First-principles data

Crystal, Symmetry, Case, Theory, Remark, Result
ordered GaSe₀.₇₅S₀.₂₅, #156, "+2% biaxial strain in the (0001) plane, other dimensions held", optB86b-vdW, -, conduction-band effective mass 0.11 mₑ
BaSrPb₂O₆, #51, Pmma order with 67% unlike pairs, PBEsol+D3(BJ), doubtful: it includes the strain energy of another functional's geometry, ΔE_f -1.87 eV/atom